TiTa2NbO8 (Cmmm) | PET-OMat-S (machine-learned potential) (remark: without LO-TO splitting) | highest zone-center phonon: 642 cm⁻¹
Mg5O6Zn (#157), under +2.25% shear between [11-20] and [0001] | PBEsol | hole mass (harmonic mean over directions): 1.032 m_e